Relaxed structures from a DFT study of the etch step (*N)3Si(NH2) + HF(g) + NH3(g) → (*N)2SiF(NH2) + *NH + NH3(g) (HF breaking the Si-N back bond, with NH3 as the proton's relay) on amorphous Si3N4 with 4.3 NH2 and 4.3 NH per nm²

They can include metastable forms, forms that only their symmetry keeps from distorting, and reference structures, such as a clean host or a free molecule. Many lattices were held, and may come from another functional. Learned potentials proposed many of the starting structures, and made any amorphous part.

A slab (1 F, 32 H, 47 N and 31 Si atoms), relaxed in r2SCAN+rVV10 with the first 39 atoms held:
111
Lattice="10.7284 0 0 0.5929 10.8538 0 0 0 25" pbc="T T F"
H 2.188 4.547 6
H 5.754 2.33 6.18
H 10.494 4.261 6.169
H 3.997 7.335 6.398
H 6.981 8.052 6.418
H 3.483 2.948 6.589
H 6.258 10.457 6.727
H 5.228 4.859 6.786
Si 1.007 4.577 6.898
H 1.956 8.568 7.009
H 10.335 1.802 7.179
N 3.734 6.919 7.282
Si 5.192 1.868 7.478
N 3.711 2.662 7.536
N 8.811 6.255 7.483
H 2.967 10.382 7.474
N 5.474 0.144 7.553
H 8.732 0.884 7.606
H 11.187 8.916 7.608
N 0.959 6.191 7.706
Si 7.428 7.49 7.714
N 8.138 0.096 7.828
Si 4.791 5.75 7.882
Si 2.231 7.385 7.867
N 10.335 8.554 8.019
N 1.193 3.546 8.275
Si 10.277 6.88 8.401
N 3.258 10.443 8.433
Si 10.619 2.415 8.501
N 6.178 6.616 8.522
Si 6.697 0.455 8.707
N 6.376 2.136 8.839
Si 2.889 3.427 8.774
Si 9.291 9.658 8.783
Si 8.696 4.95 8.914
N 7.897 8.588 8.904
N 9.094 3.269 8.985
N 3.942 4.813 9.137
N 2.371 7.853 9.543
Si 2.261 0.796 9.609
N 0.542 1.141 9.554
Si 3.472 9.261 9.638
Si 7.49 3.039 9.843
N 9.801 5.958 9.79
N 7.273 4.753 9.891
N 3.078 2.259 9.991
N 4.973 8.643 9.983
Si 6.621 8.939 10.004
Si 6.409 6.209 10.222
N 7.1 10.541 10.329
N 9.647 10.543 10.296
Si 3.924 5.076 10.824
N 3.395 10.564 10.812
Si 10.537 0.254 10.88
Si 2 7.065 11.115
N 6.922 7.657 11.149
N 4.997 6.273 11.232
N 2.309 5.328 11.303
N 7.789 2.491 11.48
Si 10.017 5.757 11.46
Si 8.428 10.325 11.486
Si 3.658 2.442 11.61
N 4.659 3.771 11.588
Si 4.798 7.95 11.626
N 0.962 9.665 11.591
N 0.405 7.035 11.747
N 10.482 4.116 11.885
N 3.082 8.013 12.139
N 4.717 1.244 12.229
Si 9.433 2.728 12.238
N 10.502 1.342 12.255
N 8.967 8.842 12.28
Si 4.331 10.698 12.277
Si 1.432 4.256 12.408
Si 10.633 8.552 12.382
H 5.099 4.007 12.474
N 8.709 6.056 12.496
Si 6.423 1.747 12.556
N 2.228 2.712 12.568
Si 7.893 7.527 12.569
N 5.223 9.287 12.694
Si 2.132 9.345 12.828
N 7.282 0.303 12.858
H 6.183 9.574 12.871
Si 1.295 1.404 13.23
H 8.49 5.447 13.298
N 2.902 10.819 13.322
H 8.188 10.844 13.795
N 6.2 2.786 13.88
N 0.839 8.783 13.859
N 9.073 2.833 14.009
N 1.339 4.858 14.028
N 7.112 7.527 14.084
H 6.738 3.602 14.187
H 0.605 5.532 14.213
H 8.431 2.088 14.289
H 6.247 8.011 14.274
H 5.376 2.636 14.445
H 8.623 3.76 14.389
H 2.204 5.196 14.435
H 9.972 2.61 14.502
H 0.964 8.045 14.54
H 7.184 6.634 14.577
N 0.832 1.853 14.841
F 7.839 4.856 14.766
H 9.888 9.823 15.078
H 1.325 2.666 15.195
H 8.401 9.163 15.206
N 8.922 10.033 15.331
H 0.842 1.103 15.52
H 8.898 10.267 16.317

A slab (1 F, 32 H, 47 N and 31 Si atoms), relaxed in r2SCAN+rVV10 with the first 39 atoms held:
111
Lattice="10.7284 0 0 0.5929 10.8538 0 0 0 25" pbc="T T F"
H 2.188 4.547 6
H 5.754 2.33 6.18
H 10.494 4.261 6.169
H 3.997 7.335 6.398
H 6.981 8.052 6.418
H 3.483 2.948 6.589
H 6.258 10.457 6.727
H 5.228 4.859 6.786
Si 1.007 4.577 6.898
H 1.956 8.568 7.009
H 10.335 1.802 7.179
N 3.734 6.919 7.282
Si 5.192 1.868 7.478
N 3.711 2.662 7.536
N 8.811 6.255 7.483
H 2.967 10.382 7.474
N 5.474 0.144 7.553
H 8.732 0.884 7.606
H 11.187 8.916 7.608
N 0.959 6.191 7.706
Si 7.428 7.49 7.714
N 8.138 0.096 7.828
Si 4.791 5.75 7.882
Si 2.231 7.385 7.867
N 10.335 8.554 8.019
N 1.193 3.546 8.275
Si 10.277 6.88 8.401
N 3.258 10.443 8.433
Si 10.619 2.415 8.501
N 6.178 6.616 8.522
Si 6.697 0.455 8.707
N 6.376 2.136 8.839
Si 2.889 3.427 8.774
Si 9.291 9.658 8.783
Si 8.696 4.95 8.914
N 7.897 8.588 8.904
N 9.094 3.269 8.985
N 3.942 4.813 9.137
N 2.371 7.853 9.543
Si 2.268 0.796 9.612
N 0.548 1.141 9.553
Si 3.482 9.26 9.634
Si 7.492 3.038 9.836
N 9.805 5.952 9.789
N 7.27 4.745 9.883
N 3.083 2.26 9.994
N 4.977 8.64 10.012
Si 6.637 8.922 10.037
Si 6.424 6.207 10.22
N 7.1 10.538 10.336
N 9.644 10.548 10.302
Si 3.923 5.088 10.822
N 3.419 10.562 10.811
Si 10.537 0.26 10.878
Si 1.966 7.057 11.107
N 7.011 7.605 11.103
N 5.005 6.279 11.238
N 2.299 5.328 11.292
N 7.795 2.491 11.472
Si 9.998 5.754 11.461
Si 8.423 10.349 11.5
Si 3.666 2.45 11.612
N 4.657 3.786 11.587
Si 4.724 7.937 11.626
N 0.967 9.67 11.583
N 11.105 7.043 11.749
N 10.485 4.117 11.883
N 3.038 7.983 12.148
N 4.735 1.263 12.238
Si 9.442 2.729 12.235
N 10.518 1.346 12.253
N 8.959 8.875 12.318
Si 4.378 10.699 12.262
Si 1.432 4.256 12.402
Si 10.625 8.57 12.383
H 5.106 4.024 12.467
N 8.685 6.038 12.495
Si 6.441 1.775 12.564
N 2.237 2.717 12.57
Si 7.902 7.535 12.557
N 5.27 9.278 12.604
Si 2.135 9.354 12.819
N 7.382 0.391 12.886
Si 1.312 1.402 13.228
H 8.539 5.481 13.349
N 2.933 10.816 13.317
H 5.572 9.076 13.551
H 7.974 10.722 13.761
N 6.199 2.828 13.879
N 0.835 8.811 13.858
N 9.075 2.843 14.004
N 1.344 4.863 14.024
N 7.079 7.597 14.064
H 8.416 2.102 14.25
H 6.747 3.632 14.197
H 0.613 5.542 14.2
H 5.344 2.717 14.404
H 8.636 3.778 14.397
H 2.212 5.214 14.415
H 9.964 2.599 14.502
H 0.962 8.077 14.545
H 7.144 6.719 14.582
H 7.353 8.372 14.659
N 0.846 1.842 14.842
F 7.892 4.873 14.811
H 9.789 9.829 15.026
H 1.311 2.679 15.18
H 0.913 1.097 15.524
N 8.941 10 15.571
H 9.098 10.85 16.104
H 8.891 9.25 16.255

A slab (1 F, 32 H, 47 N and 31 Si atoms), relaxed in r2SCAN+rVV10 with the first 39 atoms held:
111
Lattice="10.7284 0 0 0.5929 10.8538 0 0 0 25" pbc="T T F"
H 2.188 4.547 6
H 5.754 2.33 6.18
H 10.494 4.261 6.169
H 3.997 7.335 6.398
H 6.981 8.052 6.418
H 3.483 2.948 6.589
H 6.258 10.457 6.727
H 5.228 4.859 6.786
Si 1.007 4.577 6.898
H 1.956 8.568 7.009
H 10.335 1.802 7.179
N 3.734 6.919 7.282
Si 5.192 1.868 7.478
N 3.711 2.662 7.536
N 8.811 6.255 7.483
H 2.967 10.382 7.474
N 5.474 0.144 7.553
H 8.732 0.884 7.606
H 11.187 8.916 7.608
N 0.959 6.191 7.706
Si 7.428 7.49 7.714
N 8.138 0.096 7.828
Si 4.791 5.75 7.882
Si 2.231 7.385 7.867
N 10.335 8.554 8.019
N 1.193 3.546 8.275
Si 10.277 6.88 8.401
N 3.258 10.443 8.433
Si 10.619 2.415 8.501
N 6.178 6.616 8.522
Si 6.697 0.455 8.707
N 6.376 2.136 8.839
Si 2.889 3.427 8.774
Si 9.291 9.658 8.783
Si 8.696 4.95 8.914
N 7.897 8.588 8.904
N 9.094 3.269 8.985
N 3.942 4.813 9.137
N 2.371 7.853 9.543
N 0.543 1.136 9.55
Si 2.264 0.798 9.609
Si 3.477 9.261 9.636
Si 7.493 3.038 9.832
N 9.807 5.95 9.789
N 7.268 4.742 9.88
N 3.079 2.261 9.994
N 4.977 8.65 10.025
Si 6.638 8.919 10.034
Si 6.423 6.205 10.219
N 7.1 10.534 10.34
N 9.643 10.537 10.31
Si 3.916 5.097 10.822
N 3.412 10.567 10.808
Si 10.538 0.254 10.882
Si 1.957 7.065 11.116
N 7.023 7.602 11.089
N 5.005 6.284 11.234
N 2.294 5.337 11.297
N 7.8 2.487 11.469
Si 10.001 5.759 11.463
Si 8.422 10.344 11.503
Si 3.661 2.456 11.612
N 4.652 3.792 11.586
Si 4.717 7.939 11.63
N 0.96 9.671 11.599
N 11.093 7.055 11.755
N 10.489 4.127 11.895
N 4.737 1.265 12.229
N 10.521 1.351 12.247
Si 9.452 2.735 12.228
N 3.039 7.99 12.152
Si 4.371 10.703 12.252
Si 1.437 4.271 12.431
Si 10.618 8.576 12.422
N 8.937 8.877 12.362
H 5.097 4.038 12.466
N 8.665 6.023 12.478
Si 6.437 1.792 12.551
N 2.24 2.719 12.576
Si 7.883 7.521 12.556
N 5.277 9.28 12.618
Si 2.128 9.353 12.838
N 7.395 0.414 12.891
Si 1.314 1.404 13.225
H 8.569 5.472 13.336
N 2.94 10.818 13.317
H 5.378 9.065 13.604
H 7.81 10.669 13.687
N 6.193 2.835 13.874
N 0.848 8.804 13.873
N 9.083 2.827 14.001
N 1.377 4.855 14.045
N 7.01 7.486 14.036
H 8.439 2.071 14.24
H 6.746 3.628 14.207
H 0.686 5.546 14.34
H 5.328 2.737 14.384
H 8.658 3.734 14.402
H 9.986 2.585 14.489
H 2.268 5.092 14.466
H 7.116 6.604 14.543
H 0.929 8.051 14.547
H 7.087 8.264 14.675
N 0.826 1.842 14.833
F 7.891 4.878 14.888
H 1.326 2.643 15.204
H 0.806 1.081 15.501
H 9.275 5.983 15.51
H 9.683 7.563 15.575
N 10.063 6.624 15.657
H 10.353 6.518 16.624
